DFT results

According to r²SCAN+U, GdTiMoO6 (P21/c) has a theoretical band gap of 0.91 eV.